Formula; Symmetry; Theory; Bulk modulus [GPa]
CuBe2; Fd-3m; DFT-r2SCAN; 146